Simulation summary

formula & symmetry & case & functional & remark & result \\
\hline
GaAl4As5 & Cm & (010) surface, 8.0 Å film & DFT (PBE) & - & electron affinity 4.12 eV \\
Na2CO3 & P-1 & neutral O vacancy (site 1 of 2), 36-atom cell, from the pure elements & DFT (PBE) & - & defect formation energy 4.51 eV \\
GeSi$_2$C$_2$Sn & P3m1 & B substitutional on Ge (B$_{Ge}$), 1 in 4 & DFT-LDA & doubtful: it includes the strain energy of another functional's geometry & substitution energy -1.25 eV \\
alpha-AlF$_3$ & - & neutral Al vacancy (V$_{Al}$), 32-atom cell & DFT (PBE) & - & mean outward shift of the defect site's first shell of neighbours -0.038 Å; largest shift of a host atom 0.244 Å \\
TiMo2SiC4 & P3m1 & - & DFT (PBEsol) & - & density of states within about 0.4 eV of the Fermi level 0.490 states/eV per atom \\
Sr$_3$CdFe$_2$O$_6$ & C2/m & - & DFT (PBE) & - & lattice constant a 9.024 Å; lattice constant b 5.792 Å; lattice constant c 6.763 Å; density 5.548 g/cm³; mean distance to the nearest neighbour 2.135 Å; β of the conventional cell 99.11 ° \\
MoSi (001) surface & P2$_1$3 & 9.7 Å film & DFT (PBEsol) & - & surface energy 2.47 J/m² \\
In$_3$GaN$_3$As & Pm & - & PET-MAD-S 1.6 (machine-learned potential) & - & energy of formation -0.04 eV per atom \\
Ba$_2$Si (111) surface & Fm$\bar{3}$m & 4.6 Å film & HSE06 hybrid DFT & - & electron affinity 1.81 eV \\
CoZnAsBr & R3m & - & DFT-LDA & - & volume 19.2 Å³ per atom \\
NbW$_3$S$_4$Se$_4$ & Cm & two-dimensional crystal, 2 layers & r2SCAN+D3(BJ) & - & cleavage energy 0.50 J/m² \\
InP & - & (110)-cut slab, about 8 Å thick, with Bi for the outermost P & DFT (PBEsol) & - & ionization potential 3.60 eV \\
MgCuP & Pnma & Cd substitutional on Cu (Cd$_{Cu}$), 1 in 8 & r2SCAN meta-GGA & - & lattice constant a 6.532 Å; lattice constant b 3.843 Å; lattice constant c 7.300 Å; mean distance from the doped site to its 4 nearest neighbours 2.596 Å; change in volume per atom 4.360 % \\
6R-CaGe2 & R-3m & (11-20) surface, 4.0 Å film & HSE06 hybrid DFT & - & theoretical band gap 0.00 eV \\
Si3C2Ge & I-4m2 & Ga substituting for Si (next to 4 C), 1 in 15 & DFT (PBEsol) & - & lattice constant a 3.257 Å; lattice constant c 14.97 Å; mean distance from the doped site to its 4 nearest neighbours 2.065 Å; change in volume per atom 1.034 % \\
Ni$_3$Si (111) surface & Pm$\bar{3}$m & 4.0 Å film & DFT (PBEsol) & doubtful: it includes the strain energy of another functional's geometry & surface energy 2.20 J/m² \\